Relaxed structures from a DFT study of OOH adsorbed on Mo(110) precovered with 3.6 PF3 per nm²

They can include metastable forms and reference structures, such as a clean host or a free molecule. Learned potentials proposed many of the starting structures, and made any amorphous part.

A slab (F12HMo64O2P4), relaxed in rev-vdW-DF2 with the first 32 atoms held:
83
Lattice="10.9074 0 0 -3.6358 10.2836 0 0 0 25" pbc="T T F"
Mo 0 0 6
Mo 2.727 0 6
Mo 5.454 0 6
Mo 8.181 0 6
Mo -0.909 2.571 6
Mo 1.818 2.571 6
Mo 4.545 2.571 6
Mo 7.272 2.571 6
Mo -1.818 5.142 6
Mo 0.909 5.142 6
Mo 3.636 5.142 6
Mo 6.363 5.142 6
Mo -2.727 7.713 6
Mo 0 7.713 6
Mo 2.727 7.713 6
Mo 5.454 7.713 6
Mo 0.909 1.285 8.226
Mo 3.636 1.285 8.226
Mo 6.363 1.285 8.226
Mo 9.089 1.285 8.226
Mo 0 3.856 8.226
Mo 2.727 3.856 8.226
Mo 5.454 3.856 8.226
Mo 8.181 3.856 8.226
Mo -0.909 6.427 8.226
Mo 1.818 6.427 8.226
Mo 4.545 6.427 8.226
Mo 7.272 6.427 8.226
Mo -1.818 8.998 8.226
Mo 0.909 8.998 8.226
Mo 3.636 8.998 8.226
Mo 6.363 8.998 8.226
Mo -0.898 2.591 10.439
Mo 1.808 2.551 10.44
Mo -2.715 7.733 10.439
Mo -0.011 7.693 10.44
Mo 5.46 0.016 10.456
Mo 10.899 0.003 10.479
Mo 4.535 2.572 10.478
Mo 7.281 2.569 10.478
Mo 0.917 5.139 10.48
Mo 6.357 5.128 10.455
Mo 9.08 5.145 10.481
Mo 3.643 5.157 10.456
Mo 2.717 7.715 10.477
Mo 5.463 7.711 10.476
Mo -0.9 10.28 10.482
Mo 4.537 10.269 10.455
Mo 0.894 1.298 12.6
Mo 3.622 1.265 12.627
Mo 6.326 1.3 12.613
Mo 0.012 3.84 12.601
Mo 5.493 3.842 12.613
Mo 8.197 3.875 12.623
Mo -0.923 6.442 12.602
Mo 1.804 6.408 12.625
Mo 4.506 6.443 12.612
Mo -1.806 8.98 12.604
Mo 3.675 8.984 12.613
Mo 6.377 9.016 12.621
Mo 9.105 1.277 12.655
Mo 2.709 3.863 12.654
Mo 7.283 6.423 12.661
Mo 0.895 9.001 12.656
P 8.352 1.641 14.833
P 3.476 3.458 14.82
P 6.542 6.747 14.841
P 1.636 8.628 14.838
F 6.753 1.409 15.112
F 5.078 3.74 15.082
F 4.934 6.557 15.135
F 3.231 8.874 15.136
F 3.477 1.99 15.448
F 8.399 3.09 15.514
F 1.6 7.177 15.515
F 6.655 8.133 15.621
F 8.842 0.829 16.093
F 2.983 4.223 16.107
F 6.987 5.832 16.075
F 1.125 9.43 16.095
H 6.46 4.083 17.433
O 5.476 2.522 17.731
O 6.572 3.263 17.975

A slab (F12HMo64O2P4), relaxed in rev-vdW-DF2 with the first 32 atoms held:
83
Lattice="10.9074 0 0 -3.6358 10.2836 0 0 0 25" pbc="T T F"
Mo 0 0 6
Mo 2.727 0 6
Mo 5.454 0 6
Mo 8.181 0 6
Mo -0.909 2.571 6
Mo 1.818 2.571 6
Mo 4.545 2.571 6
Mo 7.272 2.571 6
Mo -1.818 5.142 6
Mo 0.909 5.142 6
Mo 3.636 5.142 6
Mo 6.363 5.142 6
Mo -2.727 7.713 6
Mo 0 7.713 6
Mo 2.727 7.713 6
Mo 5.454 7.713 6
Mo 0.909 1.285 8.226
Mo 3.636 1.285 8.226
Mo 6.363 1.285 8.226
Mo 9.089 1.285 8.226
Mo 0 3.856 8.226
Mo 2.727 3.856 8.226
Mo 5.454 3.856 8.226
Mo 8.181 3.856 8.226
Mo -0.909 6.427 8.226
Mo 1.818 6.427 8.226
Mo 4.545 6.427 8.226
Mo 7.272 6.427 8.226
Mo -1.818 8.998 8.226
Mo 0.909 8.998 8.226
Mo 3.636 8.998 8.226
Mo 6.363 8.998 8.226
Mo -0.897 2.592 10.439
Mo 1.807 2.551 10.44
Mo -2.716 7.733 10.439
Mo -0.01 7.693 10.44
Mo 5.461 0.015 10.456
Mo 10.898 0.003 10.481
Mo 4.535 2.573 10.477
Mo 7.281 2.569 10.476
Mo 0.918 5.138 10.482
Mo 6.355 5.127 10.455
Mo 9.081 5.145 10.479
Mo 3.642 5.158 10.456
Mo 2.717 7.714 10.478
Mo 5.463 7.711 10.478
Mo -0.901 10.281 10.48
Mo 4.539 10.269 10.455
Mo 0.895 1.3 12.602
Mo 3.622 1.266 12.624
Mo 6.324 1.302 12.612
Mo 0.012 3.839 12.604
Mo 5.493 3.842 12.614
Mo 8.195 3.874 12.622
Mo -0.924 6.44 12.6
Mo 1.804 6.407 12.627
Mo 4.508 6.441 12.613
Mo -1.806 8.982 12.601
Mo 3.675 8.984 12.613
Mo 6.379 9.017 12.623
Mo 9.101 1.282 12.66
Mo 2.713 3.859 12.656
Mo 7.287 6.419 12.655
Mo 0.891 9.005 12.654
P 8.362 1.606 14.842
P 3.454 3.49 14.839
P 6.534 6.786 14.832
P 1.659 8.606 14.821
F 6.755 1.415 15.136
F 5.05 3.734 15.136
F 4.936 6.553 15.114
F 3.263 8.883 15.077
F 3.415 2.042 15.52
F 1.656 7.142 15.459
F 6.581 8.238 15.51
F 8.475 2.994 15.62
F 8.81 0.693 16.076
F 2.945 4.297 16.094
F 7.028 5.979 16.094
F 1.171 9.381 16.104
H 4.676 9.231 17.468
O 3.655 7.689 17.734
O 4.775 8.392 17.983

A slab (F12HMo64O2P4), relaxed in rev-vdW-DF2 with the first 32 atoms held:
83
Lattice="10.9074 0 0 -3.6358 10.2836 0 0 0 25" pbc="T T F"
Mo 0 0 6
Mo 2.727 0 6
Mo 5.454 0 6
Mo 8.181 0 6
Mo -0.909 2.571 6
Mo 1.818 2.571 6
Mo 4.545 2.571 6
Mo 7.272 2.571 6
Mo -1.818 5.142 6
Mo 0.909 5.142 6
Mo 3.636 5.142 6
Mo 6.363 5.142 6
Mo -2.727 7.713 6
Mo 0 7.713 6
Mo 2.727 7.713 6
Mo 5.454 7.713 6
Mo 0.909 1.285 8.226
Mo 3.636 1.285 8.226
Mo 6.363 1.285 8.226
Mo 9.089 1.285 8.226
Mo 0 3.856 8.226
Mo 2.727 3.856 8.226
Mo 5.454 3.856 8.226
Mo 8.181 3.856 8.226
Mo -0.909 6.427 8.226
Mo 1.818 6.427 8.226
Mo 4.545 6.427 8.226
Mo 7.272 6.427 8.226
Mo -1.818 8.998 8.226
Mo 0.909 8.998 8.226
Mo 3.636 8.998 8.226
Mo 6.363 8.998 8.226
Mo -0.897 2.592 10.442
Mo 3.635 5.167 10.442
Mo -2.714 7.734 10.439
Mo -0.008 7.691 10.441
Mo 5.457 0.02 10.46
Mo 10.898 0.005 10.481
Mo 1.817 2.55 10.452
Mo 4.535 2.571 10.475
Mo 7.284 2.566 10.473
Mo 0.919 5.138 10.482
Mo 6.353 5.128 10.454
Mo 9.082 5.143 10.48
Mo 2.717 7.715 10.48
Mo 5.463 7.712 10.478
Mo -0.9 10.28 10.482
Mo 4.538 10.27 10.457
Mo 0.887 1.288 12.597
Mo 6.325 1.314 12.614
Mo 0.005 3.837 12.602
Mo 5.483 3.849 12.579
Mo 8.182 3.87 12.623
Mo -0.928 6.433 12.597
Mo 1.808 6.4 12.636
Mo 4.507 6.43 12.619
Mo -1.814 8.976 12.601
Mo 0.888 8.998 12.648
Mo 3.677 8.986 12.608
Mo 6.378 9.012 12.622
Mo 3.634 1.264 12.661
Mo 9.097 1.278 12.666
Mo 2.719 3.85 12.653
Mo 7.282 6.413 12.659
P 6.509 6.681 14.845
P 1.644 8.522 14.797
P 8.359 1.574 14.854
P 3.116 3.23 14.871
F 6.744 1.439 15.145
F 3.448 1.635 15.136
F 4.892 6.503 15.081
F 3.219 8.861 15.117
F 1.71 7.002 15.322
F 6.611 8.066 15.632
F 8.527 2.932 15.667
F 4.348 3.759 15.721
F 2.031 3.332 16.017
F 6.932 5.749 16.046
F 8.77 0.607 16.057
F 1.083 9.155 16.127
H 4.509 9.06 17.396
O 3.548 7.486 17.699
O 4.609 8.264 17.976

A slab (F12HMo64O2P4), relaxed in rev-vdW-DF2 with the first 32 atoms held:
83
Lattice="10.9074 0 0 -3.6358 10.2836 0 0 0 25" pbc="T T F"
Mo 0 0 6
Mo 2.727 0 6
Mo 5.454 0 6
Mo 8.181 0 6
Mo -0.909 2.571 6
Mo 1.818 2.571 6
Mo 4.545 2.571 6
Mo 7.272 2.571 6
Mo -1.818 5.142 6
Mo 0.909 5.142 6
Mo 3.636 5.142 6
Mo 6.363 5.142 6
Mo -2.727 7.713 6
Mo 0 7.713 6
Mo 2.727 7.713 6
Mo 5.454 7.713 6
Mo 0.909 1.285 8.226
Mo 3.636 1.285 8.226
Mo 6.363 1.285 8.226
Mo 9.089 1.285 8.226
Mo 0 3.856 8.226
Mo 2.727 3.856 8.226
Mo 5.454 3.856 8.226
Mo 8.181 3.856 8.226
Mo -0.909 6.427 8.226
Mo 1.818 6.427 8.226
Mo 4.545 6.427 8.226
Mo 7.272 6.427 8.226
Mo -1.818 8.998 8.226
Mo 0.909 8.998 8.226
Mo 3.636 8.998 8.226
Mo 6.363 8.998 8.226
Mo -0.901 2.59 10.446
Mo 1.81 2.552 10.445
Mo 3.638 5.159 10.448
Mo -2.715 7.73 10.436
Mo -0.011 7.695 10.436
Mo 4.542 10.266 10.447
Mo 5.466 0.013 10.46
Mo 10.901 0.004 10.481
Mo 4.538 2.574 10.468
Mo 7.278 2.568 10.468
Mo 0.915 5.138 10.482
Mo 6.35 5.128 10.46
Mo 9.084 5.144 10.476
Mo 2.72 7.713 10.486
Mo 5.462 7.712 10.486
Mo -0.903 10.281 10.476
Mo 0.91 1.287 12.605
Mo 3.635 1.281 12.626
Mo 6.346 1.311 12.591
Mo 5.473 3.831 12.594
Mo 0.002 3.854 12.607
Mo 8.181 3.861 12.629
Mo -0.914 6.441 12.604
Mo 1.798 6.413 12.62
Mo 4.505 6.427 12.628
Mo -1.81 8.986 12.603
Mo 3.676 9.003 12.629
Mo 6.384 9.014 12.616
Mo 9.102 1.305 12.655
Mo 2.717 3.843 12.652
Mo 7.287 6.406 12.656
Mo 0.899 9.02 12.655
P 6.514 6.519 14.857
P 1.659 8.939 14.867
P 9.003 1.547 14.998
P 2.912 3.639 15.003
F 4.877 6.455 15.053
F 3.301 8.982 15.069
F 7.6 1.674 15.739
F 9.717 2.765 15.729
F 4.354 3.52 15.67
F 2.246 2.412 15.761
F 1.427 7.707 15.828
F 6.712 7.801 15.786
F 2.364 4.781 15.947
F 1.369 10.08 15.922
F 9.585 0.404 15.951
F 6.832 5.434 15.958
H 5.326 8.84 17.401
O 4.307 7.315 17.754
O 4.456 8.647 17.833

A slab (F12HMo64O2P4), relaxed in rev-vdW-DF2 with the first 32 atoms held:
83
Lattice="10.9074 0 0 -3.6358 10.2836 0 0 0 25" pbc="T T F"
Mo 0 0 6
Mo 2.727 0 6
Mo 5.454 0 6
Mo 8.181 0 6
Mo -0.909 2.571 6
Mo 1.818 2.571 6
Mo 4.545 2.571 6
Mo 7.272 2.571 6
Mo -1.818 5.142 6
Mo 0.909 5.142 6
Mo 3.636 5.142 6
Mo 6.363 5.142 6
Mo -2.727 7.713 6
Mo 0 7.713 6
Mo 2.727 7.713 6
Mo 5.454 7.713 6
Mo 0.909 1.285 8.226
Mo 3.636 1.285 8.226
Mo 6.363 1.285 8.226
Mo 9.089 1.285 8.226
Mo 0 3.856 8.226
Mo 2.727 3.856 8.226
Mo 5.454 3.856 8.226
Mo 8.181 3.856 8.226
Mo -0.909 6.427 8.226
Mo 1.818 6.427 8.226
Mo 4.545 6.427 8.226
Mo 7.272 6.427 8.226
Mo -1.818 8.998 8.226
Mo 0.909 8.998 8.226
Mo 3.636 8.998 8.226
Mo 6.363 8.998 8.226
Mo -0.898 2.591 10.439
Mo 1.807 2.551 10.44
Mo -2.716 7.733 10.439
Mo -0.011 7.693 10.439
Mo 5.462 0.015 10.457
Mo 10.899 0.003 10.481
Mo 4.535 2.573 10.477
Mo 7.28 2.569 10.476
Mo 0.918 5.138 10.481
Mo 6.354 5.128 10.457
Mo 9.081 5.145 10.481
Mo 3.642 5.156 10.454
Mo 2.718 7.714 10.477
Mo 5.463 7.711 10.477
Mo -0.9 10.281 10.481
Mo 4.539 10.269 10.454
Mo 0.896 1.3 12.602
Mo 3.623 1.266 12.624
Mo 6.326 1.301 12.611
Mo 0.013 3.84 12.603
Mo 5.492 3.839 12.614
Mo 8.194 3.877 12.623
Mo -0.922 6.442 12.601
Mo 1.801 6.407 12.623
Mo 4.504 6.441 12.614
Mo -1.804 8.983 12.602
Mo 3.675 8.985 12.614
Mo 6.379 9.017 12.622
Mo 9.103 1.283 12.658
Mo 2.713 3.86 12.656
Mo 7.288 6.422 12.659
Mo 0.894 9.003 12.657
P 8.384 1.642 14.841
P 3.449 3.496 14.843
P 6.505 6.779 14.83
P 1.656 8.648 14.834
F 5.047 3.723 15.137
F 4.898 6.528 15.062
F 3.269 8.887 15.083
F 6.794 1.422 15.168
F 3.391 2.056 15.536
F 1.619 7.221 15.544
F 6.522 8.224 15.524
F 8.476 3.059 15.574
F 8.889 0.783 16.088
F 2.95 4.322 16.089
F 6.976 5.96 16.09
F 1.193 9.493 16.084
H 4.906 9.227 17.501
O 4.427 7.438 17.754
O 4.18 8.743 17.968

A slab (F12HMo64O2P4, net moment 1 μB), relaxed in rev-vdW-DF2 with the first 32 atoms held:
83
Lattice="10.9074 0 0 -3.6358 10.2836 0 0 0 25" pbc="T T F"
Mo 0 0 6
Mo 2.727 0 6
Mo 5.454 0 6
Mo 8.181 0 6
Mo -0.909 2.571 6
Mo 1.818 2.571 6
Mo 4.545 2.571 6
Mo 7.272 2.571 6
Mo -1.818 5.142 6
Mo 0.909 5.142 6
Mo 3.636 5.142 6
Mo 6.363 5.142 6
Mo -2.727 7.713 6
Mo 0 7.713 6
Mo 2.727 7.713 6
Mo 5.454 7.713 6
Mo 0.909 1.285 8.226
Mo 3.636 1.285 8.226
Mo 6.363 1.285 8.226
Mo 9.089 1.285 8.226
Mo 0 3.856 8.226
Mo 2.727 3.856 8.226
Mo 5.454 3.856 8.226
Mo 8.181 3.856 8.226
Mo -0.909 6.427 8.226
Mo 1.818 6.427 8.226
Mo 4.545 6.427 8.226
Mo 7.272 6.427 8.226
Mo -1.818 8.998 8.226
Mo 0.909 8.998 8.226
Mo 3.636 8.998 8.226
Mo 6.363 8.998 8.226
Mo -0.898 2.591 10.439
Mo 1.807 2.551 10.44
Mo -2.716 7.732 10.439
Mo -0.01 7.693 10.44
Mo 5.461 0.016 10.456
Mo 10.899 0.003 10.481
Mo 4.535 2.573 10.477
Mo 7.28 2.569 10.477
Mo 0.918 5.139 10.482
Mo 6.355 5.126 10.455
Mo 9.082 5.145 10.48
Mo 3.643 5.157 10.456
Mo 2.718 7.715 10.478
Mo 5.463 7.711 10.477
Mo -0.901 10.281 10.48
Mo 4.538 10.269 10.455
Mo 0.896 1.3 12.602
Mo 3.621 1.267 12.623
Mo 6.324 1.301 12.613
Mo 0.012 3.839 12.604
Mo 5.493 3.841 12.615
Mo 8.196 3.874 12.621
Mo -0.923 6.44 12.6
Mo 1.804 6.407 12.625
Mo 4.508 6.442 12.613
Mo -1.805 8.982 12.601
Mo 3.674 8.983 12.613
Mo 6.378 9.016 12.622
Mo 9.101 1.281 12.66
Mo 2.714 3.86 12.657
Mo 7.287 6.419 12.656
Mo 0.893 9.004 12.655
P 8.37 1.589 14.845
P 3.452 3.51 14.842
P 6.551 6.773 14.839
P 1.637 8.623 14.831
F 6.763 1.415 15.146
F 5.054 3.733 15.133
F 4.952 6.56 15.138
F 3.244 8.873 15.11
F 1.602 7.174 15.5
F 6.622 8.213 15.541
F 3.39 2.079 15.553
F 8.508 2.958 15.649
F 8.81 0.646 16.064
F 2.963 4.352 16.084
F 7.042 5.941 16.089
F 1.149 9.432 16.094
H 4.652 9.149 17.265
O 3.529 7.798 17.892
O 4.706 8.43 17.944
